Calculated properties

- In2S3 [R-3m, rhombohedral], nanosheet, number of layers: 1: r2SCAN+D3(BJ) electron affinity 5.8 eV
- Mg3Zn2CdTe6 [P31m, trigonal]: PBEsol+D3 computed band gap 1.3 eV
- Mg2ZnSi3N6 [Cm, monoclinic]: GGA-PBE formation energy -0.7 eV per atom
- MnP-type PtSi, (010) surface plane, t_film = 7.2 Å: GGA-PBE (remark: doubtful: it includes the strain energy of another functional's geometry) surface energy 1.4 J/m²
- HfCo4Al8 [C2/m, monoclinic]: GGA-PBEsol lattice constant a 9.731 Å, lattice constant b 8.344 Å, lattice constant c 5.008 Å
- Ti3S4 [P63/m], (0001) surface, 5.0 Å film: GGA-PBEsol surface energy 1.1 J/m²
- Lu2GeSiO7 [Cm, monoclinic]: GGA-PBE volume 13 Å³ per atom
- L10 PtZn, (110) surface plane, t_film = 18.3 Å: PET-OMAD-S (machine-learned potential) surface energy 1.7 J/m²
- ordered In0.5Al0.5As0.5Sb0.5 [R3m, rhombohedral], Pb-for-In substitution, sublattice concentration 1/7: GGA-PBE computed widest gap near the Fermi level 0.475 eV, computed gap between filled and empty levels 0.000 eV
- BaPbHfZrO6 [Pmmm]: revPBE (remark: doubtful: the cell and its end members may not have kept one structure) energy of mixing from BaPbHf2O6 and BaPbZr2O6 in the P4/mmm structure -0.039 meV/atom
- Hf2Zr3C2N3 [Immm]: GGA-PBEsol formation energy -1.6 eV per atom
- Ta2NbN3 [P-6], neutral Ta vacancy (6-fold site), 36-atom cell, from the pure elements: PET-OMat-S (machine-learned potential) formation energy 3.3 eV
- Si4GeC3 [P-43m, cubic]: LDA (remark: doubtful) density of states within about 0.4 eV of the Fermi level 0.108 states/eV per atom
- ordered Ba0.5Sr0.5Zr0.5Ti0.5O3 [F-43m, cubic]: GGA-PBEsol shear modulus (Hill average) 101.3 GPa, Young's modulus (Hill average) 254.2 GPa, Poisson's ratio (Hill average) 0.255, longitudinal speed of sound in a polycrystal 7.314 km/s, transverse speed of sound in a polycrystal 4.196 km/s, elastic Debye temperature 586.1 K
- TiSSe [P3m1, trigonal], nanosheet, 5-layer-thick film: PBE+D3(BJ) density of states within about 0.2 eV of the Fermi level 0.246 states/eV per atom
- WMo3S4Se4 [P3m1], neutral Mo vacancy (site 1 of 3), 36-atom cell: PBE+D3(BJ) (remark: doubtful) net spin moment of the cell 0.159 μB, largest spin moment on one atom 0.055 μB
- Cd3Hg3S2Se4 [P3m1, trigonal], neutral missing Hg atom (site 2 of 3), 36-atom supercell, referenced to the pure elements: r²SCAN formation energy 2.2 eV
- MoVS2Se2 [P3m1, trigonal], Bi-for-Mo substitution, sublattice concentration 1/4: WC density of states within about 0.4 eV of the Fermi level 0.555 states/eV per atom, spin polarisation near the Fermi level -13.17 %, net spin moment of the cell 2.352 μB, largest spin moment on one atom 0.571 μB
- HfSe [P-6m2, hexagonal]: rSCAN density of states within about 0.2 eV of the Fermi level 0.077 states/eV per atom
- ordered Ga0.5Al0.5As0.75Sb0.25 [Pmm2, orthorhombic]: PET-OMAD-S (machine-learned potential) elastic Debye temperature 312.4 K
- ordered Sn0.1Ge0.9 [R3m, rhombohedral], In-for-Sn substitution, sublattice concentration 1/4: GGA-PBEsol substitution energy 0.2 eV
- half-Heusler YAuSn [F-43m, cubic], neutral Sn-on-Au antisite defect, 24-atom supercell, referenced to the pure elements: MS2 (remark: doubtful: it includes the strain energy of another functional's geometry) formation energy 2.8 eV
- ordered W0.25Mo0.75S1.25Se0.75 [Pm, monoclinic]: GFN1-xTB (tight binding) (remark: doubtful: it relaxed to a cell whose proportions differ from the given one's by over 8%) computed band gap 1.2 eV
- Li3Cd [Fm-3m, cubic], (110) surface plane, t_film = 4.7 Å: GGA-PBEsol density of states within about 0.2 eV of the Fermi level 0.580 states/eV per atom
- LaSO [Cmce, orthorhombic]: MACE-MPA-0 (machine-learned potential) formation energy -2.8 eV per atom
- ordered Sn0.125Si0.875 [P-43m, cubic], neutral Sn-on-Si antisite defect (next to 4 Si), Sn-rich limit, 32-atom supercell: rSCAN (remark: doubtful: it includes the strain energy of another functional's geometry) formation energy 0.5 eV
- fcc Ni, substitutional Al, sublattice concentration 1/27: GGA-PBE density of states within about 0.4 eV of the Fermi level 1.470 states/eV per atom, spin polarisation near the Fermi level -62.46 %, net spin moment of the cell 14.87 μB, largest spin moment on one atom 0.650 μB
- PdTeSe [P3m1], C substituting for Se, 1 in 9: r²SCAN density of states within about 0.4 eV of the Fermi level 0.426 states/eV per atom
- InGa2N3 [P3m1, trigonal], Mn-for-Ga substitution (site 1 of 4), sublattice concentration 1/12: GGA-PBEsol (remark: doubtful: the moment doesn't fit the electron count, so bands are partly filled on this k-mesh) net spin moment of the cell 3.87 μB, largest spin moment on one atom 3.387 μB
- Li2AgSn [Fm-3m, cubic], (110) surface plane, t_film = 4.6 Å: GGA-PBE mean distance to the nearest neighbour 2.811 Å, distance between the film's outermost nuclei 2.986 Å, shortest distance between two atoms 2.793 Å
- Pt4GeSi3 [Pm], Cu substituting for Pt (site 3 of 4), 1 in 16: r2SCAN+rVV10 density of states within about 0.4 eV of the Fermi level 0.246 states/eV per atom
- ScInAlN3 [P3m1, trigonal]: rev-vdW-DF2 mean electron effective mass 0.54 electron masses